Computed values

## LiInSiO4 (010) surface (Pnma, #62)
r²SCAN+rVV10 results
semi-local DFT ionization potential (IP): 7.43 eV
electron affinity (semilocal DFT): 3.41 eV

## ZnSO4 (Cmcm, #63), ion: H, by: interstitial, directions: 1
r²SCAN (on a learned potential's structures, which DFT didn't relax again where its forces were small, with any size correction from that potential's own relaxations) results
activation energy for interstitial hydrogen hopping: 0.18 eV

## Sr2MgBr6 (P2_1/c, #14)
r²SCAN+U ΔSCF, scaled to measurement results
est. lowest Eu(II) 4f-to-5d transition energy in absorption: 3.20 eV

## diamond (C) doped with boron to 10^20.35 cm⁻³ at a growth temperature of 1700 °C
r²SCAN results
log10 of the hole concentration in cm⁻³: 20.35
log10 of the solid solubility limit in atoms/cm³: 20.28
supersaturation of the dopant: 0.0559 eV

## ThSiSe (Imm2, #44)
HSE06 results
D_calc: 8.00 g/cm³
observed: ThSiSe (tetragonal, P4/nmm): density = 7.96 g/cm³ (directly measured density)

## GaCl2 (Pnna, #52)
r²SCAN+rVV10 results
E_form: -1.23 eV/atom
observed: formation enthalpy = -168.2 kcal/mol for Ga2Cl4

## BaPt (21-30) surface (P6_3/mmc, #194)
r²SCAN+rVV10 results
γ_surf: 0.83 J/m^2

## LaRu3C (Pm-3m)
r²SCAN results
E_form: -0.05 eV/atom